Calculated properties

crystal & case & functional & remark & bond length averaged over the stretching bonds [Å] & axial component of the bond's Cartesian interatomic force constant [eV/Å²] \\
\hline
amorphous SiO$_2$ with 4.1 OH/nm² & band of the antisymmetric C-H stretch of CH3 bonded to O (the higher in wavenumber of 2 such; 3 modes per cell) at the reacting site after the step O-H* + O-Hf(OMe)3* → (O)2Hf(OMe)2* + MeOH (earlier: Hf(OMe)4 monomer binds at O-H and loses OMe as MeOH), supercell cross-section 1.5 nm² & r2SCAN+rVV10 & one small patch, and a learned potential made the glass; the product may have lower forms & 1.094 & 29.4 \\